First-principles data

compound & symmetry & case & theory & remark & result \\
\hline
rhombohedral ZnInGaO4 & #160 & strontium dopant on an indium site, best-case growth conditions for incorporation, μ_Sr = -5.3 eV and μ_In = -2.98 eV with the elemental standard states as zero & r2SCAN with HSE06 band edges + a polaron self-interaction correction & not checked against measurements & defect formation energy of the 0 charge state for EF at the valence band edge 2.70 eV \\
A-type La2O3 & - & selenium dopant on an oxygen site, at the 1a Wyckoff position, nearest neighbours 6 La + 6 O, d_avg = 2.94 Å, Δμi = 0 for all exchanged species, referenced to the pure elements & HSE06 & not converged with the cell's size; not checked against measurements & defect formation energy of the -1 charge state for EF at the valence band edge 7.85 eV \\
2H-WS2 & - & tantalum interstitial defect, under the most favourable growth conditions for the dopant, Δμ_Ta = -1.08 eV relative to the elemental phase & r2SCAN+rVV10 with HSE06 band edges & a lower state may be missing; the defect may not keep this charge in a larger cell; not checked against measurements & defect formation energy of the -2 charge state for EF at the valence band edge 9.48 eV \\
MgAl2O4 spinel & - & chromium interstitial defect, under the most favourable growth conditions for the dopant, Δμ_Cr = 0 eV relative to the elemental phase & r2SCAN with HSE06 band edges & a lower state may be missing; not checked against measurements & defect formation energy of the +2 charge state for EF at the valence band edge -2.87 eV; defect formation energy of the +1 charge state for EF at the valence band edge 2.25 eV; defect formation energy of the 0 charge state for EF at the valence band edge 8.71 eV; defect formation energy of the -1 charge state for EF at the valence band edge 15.80 eV \\
cubic Y2O3 & Ia-3 & interstitial B, in the growth that favours it most, with chemical potentials relative to the elements of -0.16 eV for B & r2SCAN with HSE06 band edges & a lower state may be missing; not checked against measurements & defect formation energy of the +3 charge state for EF at the valence band edge -8.47 eV; defect formation energy of the +1 charge state for EF at the valence band edge -0.75 eV; defect formation energy of the 0 charge state for EF at the valence band edge 3.76 eV; defect formation energy of the -1 charge state for EF at the valence band edge 8.68 eV \\
monoclinic GaAl7N8 & #8 & tungsten dopant on an aluminum site, ordered alloy, Wyckoff 4b, NN: 4 N, d_avg = 1.89 Å, growth limit of lowest defect formation energy, Δμ(W) = 0 eV, Δμ(Al) = -2.23 eV vs. elements & r2SCAN with HSE06 band edges & an unsure finite-size correction; not checked against measurements & defect formation energy of the +3 charge state for EF at the valence band edge -3.65 eV; defect formation energy of the -3 charge state for EF at the valence band edge 20.05 eV \\
rock-salt MgO & - & arsenic dopant on an oxygen site, best-case growth conditions for incorporation, μ_As = -0.06 eV and μ_O = -4.67 eV with the elemental standard states as zero & r2SCAN with HSE06 band edges & not checked against measurements & defect formation energy of the +2 charge state for EF at the valence band edge 2.56 eV; defect formation energy of the +1 charge state for EF at the valence band edge 4.27 eV; defect formation energy of the 0 charge state for EF at the valence band edge 6.85 eV; defect formation energy of the -1 charge state for EF at the valence band edge 10.37 eV; formation energy (EF = Eg/2) 6.85 eV \\
triclinic HfZrO4 & #2 & antimony dopant on a hafnium site, ordered alloy, under the most favorable growth conditions for the defect, Δμ_Sb = -0.57 eV and Δμ_Hf = -7.48 eV relative to the elemental phases & r2SCAN with HSE06 band edges & not checked against measurements & defect formation energy of the +1 charge state for EF at the valence band edge -2.07 eV; defect formation energy of the 0 charge state for EF at the valence band edge 1.30 eV; defect formation energy of the -1 charge state for EF at the valence band edge 4.20 eV; formation energy (EF = Eg/2) 0.62 eV \\
diamond-cubic Ge & #227 & erbium on a lattice site, growth conditions Δμ_Er = 0 eV and Δμ_Ge = 0 eV, measured from the elemental solids or gases & r2SCAN with HSE06 band edges & an unsure finite-size correction; the guest's 4f shell is frozen; not checked against measurements & defect formation energy of the -1 charge state for EF at the valence band edge 1.67 eV; defect formation energy of the -2 charge state for EF at the valence band edge 2.81 eV; formation energy (EF = Eg/2) 1.29 eV \\
3C-SiC & #216 & gold interstitial defect, under the most favourable growth conditions for the dopant, Δμ_Au = 0 eV relative to the elemental phase & r2SCAN with HSE06 band edges & a lower state may be missing; not checked against measurements & defect formation energy of the +2 charge state for EF at the valence band edge 8.72 eV; defect formation energy of the +1 charge state for EF at the valence band edge 8.25 eV; formation energy (EF = Eg/2) 9.36 eV \\
alpha-quartz GeO2 & #152 & tungsten interstitial defect, under the most favourable growth conditions for the dopant, Δμ_W = -1.38 eV relative to the elemental phase & r2SCAN with HSE06 band edges & a lower state may be missing; an unsure finite-size correction; not checked against measurements & defect formation energy of the +4 charge state for EF at the valence band edge -7.23 eV; defect formation energy of the +3 charge state for EF at the valence band edge -5.05 eV \\
rutile SnO2 & P42/mnm & Au on Sn's site, in the growth that favours it most, with chemical potentials relative to the elements of 0 eV for Au and -3.41 eV for Sn & r2SCAN with HSE06 band edges & not checked against measurements & defect formation energy of the +1 charge state for EF at the valence band edge 1.22 eV; defect formation energy of the -1 charge state for EF at the valence band edge 6.03 eV; formation energy (EF = Eg/2) 2.65 eV \\
FeSi-type RuSi & #198 & tin dopant on a silicon site, best-case growth conditions for incorporation, μ_Sn = -0.25 eV and μ_Si = -1.32 eV with the elemental standard states as zero & r2SCAN with HSE06 band edges & an unsure finite-size correction; not checked against measurements & defect formation energy of the 0 charge state for EF at the valence band edge 1.07 eV; formation energy (EF = Eg/2) 1.07 eV \\
rhombohedral Bi2Te3 & R-3m & Al on Bi's site, in the growth that favours it most, with chemical potentials relative to the elements of -1.21 eV for Al and -0.57 eV for Bi & r2SCAN+rVV10 with HSE06 band edges & not checked against measurements & defect formation energy of the 0 charge state for EF at the valence band edge 0.48 eV; formation energy (EF = Eg/2) 0.48 eV \\
tetragonal PbTiO3 & #99 & iron dopant on a titanium site, best-case growth conditions for incorporation, μ_Fe = -2.59 eV and μ_Ti = -8.05 eV with the elemental standard states as zero & r2SCAN with HSE06 band edges & not checked against measurements & defect formation energy of the +1 charge state for EF at the valence band edge 0.60 eV; defect formation energy of the 0 charge state for EF at the valence band edge 1.05 eV; defect formation energy of the -1 charge state for EF at the valence band edge 1.36 eV; defect formation energy of the -2 charge state for EF at the valence band edge 3.76 eV; formation energy (EF = Eg/2) -0.17 eV \\
rhombohedral Pb2ZrTiO6 & #160 & chlorine dopant on an oxygen site, on the 9b site with 1 Ti + 1 Zr neighbours at a mean 2.05 Å, with chemical potentials relative to the elements of 0 eV for Cl and 0 eV for O & r2SCAN with HSE06 band edges & not converged with the cell's size; not checked against measurements & defect formation energy of the +1 charge state for EF at the valence band edge 0.16 eV; formation energy (EF = Eg/2) 2.10 eV \\
tetragonal BaTiO3 & #99 & magnesium interstitial defect, under the most favourable growth conditions for the dopant, Δμ_Mg = -0.55 eV relative to the elemental phase & r2SCAN with HSE06 band edges & the perfect host is probably unstable at 0 K; a lower state may be missing; not checked against measurements & defect formation energy of the +2 charge state for EF at the valence band edge -3.53 eV; formation energy (EF = Eg/2) -0.22 eV \\
cubic BP & - & chlorine interstitial defect, under the most favourable growth conditions for the dopant, Δμ_Cl = -1.2 eV relative to the elemental phase & r2SCAN with HSE06 band edges & a lower state may be missing; not checked against measurements & defect formation energy of the +1 charge state for EF at the valence band edge 7.83 eV; defect formation energy of the 0 charge state for EF at the valence band edge 9.21 eV; formation energy (EF = Eg/2) 8.81 eV \\
diamond (C) & - & boron on a lattice site, best-case growth conditions for incorporation, μ_B = -0.19 eV and μ_C = 0.12 eV with the elemental standard states as zero & r2SCAN with HSE06 band edges & not checked against measurements & defect formation energy of the 0 charge state for EF at the valence band edge 2.02 eV; defect formation energy of the -1 charge state for EF at the valence band edge 2.30 eV; formation energy (EF = Eg/2) -0.35 eV \\
monoclinic InAl7N8 & #8 & boron interstitial defect, ordered alloy, Δμ_B = -2.55 eV relative to the elemental phase & r2SCAN with HSE06 band edges & a lower state may be missing; an unsure finite-size correction; not checked against measurements & defect formation energy of the +3 charge state for EF at the valence band edge -1.21 eV; defect formation energy of the -3 charge state for EF at the valence band edge 21.95 eV; formation energy (EF = Eg/2) 5.59 eV \\
alpha-Al2O3 & - & chlorine interstitial defect, under the most favourable growth conditions for the dopant, Δμ_Cl = -1.2 eV relative to the elemental phase & r2SCAN with HSE06 band edges & a lower state may be missing; not checked against measurements & defect formation energy of the +2 charge state for EF at the valence band edge 5.93 eV; defect formation energy of the 0 charge state for EF at the valence band edge 11.35 eV \\
tetragonal GeSi3 & #115 & lanthanum dopant on a germanium site, ordered alloy, under the most favorable growth conditions for the defect, Δμ_La = -2.26 eV and Δμ_Ge = 0 eV relative to the elemental phases & r2SCAN with HSE06 band edges & not converged with the cell's size; not checked against measurements & defect formation energy of the +1 charge state for EF at the valence band edge 4.23 eV; defect formation energy of the 0 charge state for EF at the valence band edge 4.71 eV; defect formation energy of the -1 charge state for EF at the valence band edge 5.20 eV; formation energy (EF = Eg/2) 4.69 eV \\
monoclinic HfO2 & P21/c & vanadium (V, which isn't a vacancy) on Hf's site, in the growth that favours it most, with chemical potentials relative to the elements of -3.99 eV for V and -7.5 eV for Hf & r2SCAN with HSE06 band edges & not checked against measurements & defect formation energy of the +1 charge state for EF at the valence band edge -0.97 eV; defect formation energy of the 0 charge state for EF at the valence band edge 0.98 eV; defect formation energy of the -1 charge state for EF at the valence band edge 3.64 eV; defect formation energy of the -2 charge state for EF at the valence band edge 8.16 eV; formation energy (EF = Eg/2) 0.80 eV \\
monoclinic ZrO2 & P21/c & Ca on Zr's site, in the growth that favours it most, with chemical potentials relative to the elements of -5.67 eV for Ca and -9.04 eV for Zr & r2SCAN with HSE06 band edges & not checked against measurements & defect formation energy of the 0 charge state for EF at the valence band edge 3.22 eV; defect formation energy of the -2 charge state for EF at the valence band edge 5.56 eV; formation energy (EF = Eg/2) 0.35 eV \\
alpha-As2Te3 & C2/m & P on Te's site, on the 4i site with 3 As neighbours at a mean 2.80 Å, in the growth that favours it most, with chemical potentials relative to the elements of 0 eV for P and -0.01 eV for Te & r2SCAN+rVV10 with HSE06 band edges & not converged with the cell's size; not checked against measurements & defect formation energy of the +1 charge state for EF at the valence band edge 1.44 eV \\
YAG (Y3Al5O12) & #230 & carbon dopant on an oxygen site, best-case growth conditions for incorporation, μ_C = 0 eV and μ_O = -5.36 eV with the elemental standard states as zero & r2SCAN with HSE06 band edges & not checked against measurements & defect formation energy of the +2 charge state for EF at the valence band edge -1.45 eV; defect formation energy of the +1 charge state for EF at the valence band edge 1.21 eV; defect formation energy of the -1 charge state for EF at the valence band edge 7.87 eV; defect formation energy of the -2 charge state for EF at the valence band edge 12.91 eV \\
ferroelectric LiTaO3 & #161 & boron dopant on a lithium site, best-case growth conditions for incorporation, μ_B = -0.62 eV and μ_Li = -1.74 eV with the elemental standard states as zero & r2SCAN with HSE06 band edges & not checked against measurements & defect formation energy of the +2 charge state for EF at the valence band edge -6.34 eV; defect formation energy of the 0 charge state for EF at the valence band edge 3.63 eV; formation energy (EF = Eg/2) -0.91 eV \\
low quartz (SiO2) & - & boron interstitial defect, under the most favourable growth conditions for the dopant, Δμ_B = -0.12 eV relative to the elemental phase & r2SCAN with HSE06 band edges & a lower state may be missing; not checked against measurements & defect formation energy of the +1 charge state for EF at the valence band edge -0.26 eV; defect formation energy of the 0 charge state for EF at the valence band edge 4.59 eV; defect formation energy of the -1 charge state for EF at the valence band edge 9.37 eV; defect formation energy of the -2 charge state for EF at the valence band edge 16.74 eV; formation energy (EF = Eg/2) 3.64 eV \\
rhombohedral Sb2Te3 & - & phosphorus dopant on a tellurium site, Wyckoff position 6c, coordinated by 3 Sb at an average distance of 3.00 Å, most favourable growth conditions, Δμ_P = 0 eV and Δμ_Te = -0.22 eV relative to the elemental phases & r2SCAN+rVV10 with HSE06 band edges + a hydrogenic model with r2SCAN's band mass & an unsure finite-size correction; not checked against measurements & defect formation energy of the 0 charge state for EF at the valence band edge 0.62 eV \\
C-type Dy2O3 & - & calcium dopant on a dysprosium site, site 8a, first shell 6 × O at 2.28 Å on average, in the dopant's best-case growth limit, with Ca at -5.31 eV and Dy at -7.83 eV versus their elemental reference phases & r2SCAN with HSE06 band edges + a polaron self-interaction correction & the guest's 4f shell is frozen; not checked against measurements & defect formation energy of the 0 charge state for EF at the valence band edge 1.61 eV \\
B-Ta2O5 & C2/c & N on O's site, on the 8f site with 2 Ta neighbours at a mean 1.92 Å, in the growth that favours it most, with chemical potentials relative to the elements of -1.03 eV for N and -3.55 eV for O & r2SCAN with HSE06 band edges & not checked against measurements & defect formation energy of the +4 charge state for EF at the valence band edge -4.62 eV; defect formation energy of the +2 charge state for EF at the valence band edge -1.35 eV; defect formation energy of the 0 charge state for EF at the valence band edge 2.79 eV; defect formation energy of the -1 charge state for EF at the valence band edge 4.74 eV \\
HfSiO4 & I41/amd & B on O's site, with the pure elements as reservoirs & HSE06 & an unsure finite-size correction; not checked against measurements & defect formation energy of the +5 charge state for EF at the valence band edge -7.98 eV \\